According to rev-vdW-DF2, rhombohedral Sr2AuAl (R3m) (on the lattice of Sr2PdAl) has a N(E) within ~0.2 eV of EF of 0.987 states/eV per atom and a Fermi velocity averaged over the Fermi surface of 3.213 10⁵ m/s. At the AM05 level, rock-salt ZrN (Fm-3m) (+6.75% shear strain between [001] and [110]) shows a softest optical mode frequency at q = 0 (negative if unstable) of 488.1 cm⁻¹. At the PET-OMat-S+D3(BJ) (machine-learned potential) level, Ba3HfZrTiO9 (P3m1) (+1% biaxial strain in the (0001) plane) shows an elastic strain energy of 2.867 meV/atom and a half-trace of the in-plane stress tensor (compression negative) of 3.202 GPa. According to PET-MAD-S 1.6 (machine-learned potential), tetragonal LaAuZnAl2 (I-4m2) has a ΔEf of -0.63 eV per atom. At the GAM level, cubic CrGe4 (Im-3m) shows a N(E) within ~0.2 eV of EF of 0.640 states/eV per atom, a spin polarization P close to the Fermi level of 34.12 % and a largest atomic spin magnetic moment of 2.292 Bohr magnetons. At the DFT (r2SCAN) level, Al3Si (Pm-3m) shows a direction-averaged Drude plasma frequency of 12.19 eV and a ρ0λ averaged over transport directions of 5.049 10⁻¹⁶ Ω m². According to N12, trigonal Ge2Sn4Se5Te (P3m1) has an atomic volume of 26.5 Å^3/atom. At the DFT-PBEsol level, V4C (I41/amd) shows a computed band gap of 0.00 eV.